r2SCAN gives Y2EuSi3O10 (P-1, #2) a net magnetic moment μ of 0.44 μB/atom.